Crystal & Symmetry & Theory & Result \\
\hline
CaCd$_{2}$NpO$_{6}$ & R3, rhombohedral & r2SCAN & energy above the hull (EAH) 31 meV atom⁻¹; energy of cohesion 4.99 eV per atom; mass per unit volume 7.03 g cm⁻³; E$_{form}$ (SOC) -2.452 eV per atom \\
SrSn$_{3}$O$_{4}$ & P-62c, hexagonal & GW (G₀W₀@r2SCAN) & computed minimum direct energy gap 2.92 eV; quasiparticle renormalization factor Z at the VBM 0.78; CBM quasiparticle weight Z 0.80; computed band gap in the presence of spin-orbit coupling 2.91 eV; computed minimum direct band gap with spin-orbit coupling 2.91 eV \\
BaSr$_{2}$GaO$_{4}$F & I4/mcm, tetragonal & r2SCAN & abs(C$_{Q}$) for Sr 22.1 MHz; highest nuclear quadrupole resonance frequency of strontium 3.56 MHz; V$_{zz}$ at the Ga nucleus -5.07 ×10²¹ V/m²; (V$_{xx}$ − V$_{yy}$)/V$_{zz}$ at the Ga site 0.00; abs(C$_{Q}$) for Ga 21.0 MHz; highest nuclear quadrupole resonance frequency of gallium 10.5 MHz \\
NaAlGe$_{2}$O$_{6}$ & C2/c, monoclinic & r2SCAN & abs(C$_{Q}$) for Al 5.68 MHz; highest nuclear quadrupole resonance frequency of aluminum 1.66 MHz; V$_{zz}$ at the Ge nucleus -4.47 ×10²¹ V/m²; (V$_{xx}$ − V$_{yy}$)/V$_{zz}$ at the Ge site 0.13; abs(C$_{Q}$) for Ge 21.2 MHz; highest nuclear quadrupole resonance frequency of germanium 3.53 MHz \\